Computed values

With PBEsol, we obtain for Ag3NiCo3Ru (P1) (P1 order with 43% unlike pairs) a formation enthalpy of 0.33 eV per atom.

With PBEsol, we obtain for ZnMg3CsNAs2 (Pmm2) a formation enthalpy of -0.40 eV per atom.

Calculations on Sc4SiGeS2 (Cmmm) with r2SCAN yield a formation enthalpy of -1.49 eV per atom.

Calculations on La2P (I4/mmm) with r2SCAN yield a formation enthalpy of -1.12 eV per atom.

With LDA, we obtain for VIr2HfO8 (C222) (remark: doubtful: it includes the strain energy of another functional's geometry) a formation enthalpy of -2.01 eV per atom.

With HSE06, we obtain for GaInCa2N2 (P4mm) (remark: doubtful: it includes the strain energy of another functional's geometry) a formation enthalpy of -0.63 eV per atom.

Calculations on Sr3BaO4 (Cmmm) with r2SCAN yield a formation enthalpy of -2.94 eV per atom.

With r2SCAN, we obtain for KCsI2O6 (Pm) a formation enthalpy of -1.11 eV per atom.